{"formula": "vacuum-separated Hf0.5Zr0.5O2 (101) slab containing 6 cation planes and constructed from the tetragonal structure (space group P42/nmc)", "case": "indexed on a 3.6 × 3.6 × 5.2 Å cell, Hf and Zr in alternate planes, with 2 H2O taken up on each face, doped with 1 Ge for Hf per 45 Å² cell, dopants in the middle layers", "xc": "r²SCAN+rVV10", "remark": "not checked against measurements", "solution energy (taking up rutile GeO2 and giving off monoclinic HfO2) [eV per Ge]": 0.244}